DFT results

triclinic C6H8Tl2O4 in P-1, No. 2 by r2SCAN+D3(BJ) (remark: without LO-TO splitting) -> highest zone-center phonon frequency 3330 cm-1
orthorhombic intermetallic Ti3Co5Al4 in Pmm2, No. 25 by EAM (force field) (remark: doubtful: it relaxed to a cell whose proportions differ from the given one's by over 8%; without LO-TO splitting) -> highest zone-center phonon frequency 327 cm-1
triclinic C8H9NSe in P-1, No. 2, 0.5 GPa by HSE06+D3(BJ) (remark: without LO-TO splitting) -> highest zone-center phonon frequency 3257 cm-1
tetragonal yttrium gallium oxide (Y6Ga3O2) in I4/mmm, No. 139 by GGA-PBEsol (remark: without LO-TO splitting) -> highest zone-center phonon frequency 357 cm-1
monoclinic GaAlBAs3 in Cm, No. 8 by GGA-PBEsol (remark: without LO-TO splitting) -> highest zone-center phonon frequency 605 cm-1
cubic intermetallic MgIrNiGa in F-43m, No. 216 by GGA-PBEsol (remark: without LO-TO splitting) -> highest zone-center phonon frequency 339 cm-1
tetragonal calcium lutetium palladium phosphide (Ca2LuPd7P3) in I-4m2, No. 119 by r²SCAN (remark: without LO-TO splitting) -> highest zone-center phonon frequency 367 cm-1
C13H11Br2N2Sb in Cm, at 4 GPa by r²SCAN (remark: without LO-TO splitting) -> highest zone-center phonon frequency 3226 cm-1
trigonal Ca2OF2 in P-3m1, No. 164 by r²SCAN (remark: without LO-TO splitting) -> highest zone-center phonon frequency 411 cm-1
orthorhombic intermetallic Ti4CoCu3 in Pmm2, No. 25 by PET-OMat-S (machine-learned potential) (remark: without LO-TO splitting) -> highest zone-center phonon frequency 265 cm-1
tetragonal calcium iridium zinc carbide (Ca2IrZnC) in P4/mmm, No. 123 by PET-OMat-S (machine-learned potential) (remark: without LO-TO splitting) -> highest zone-center phonon frequency 763 cm-1
rhombohedral TlGaSeTe in R3m, No. 160 by PET-OMAD-S+D3(BJ) (machine-learned potential) (remark: without LO-TO splitting) -> highest zone-center phonon frequency 241 cm-1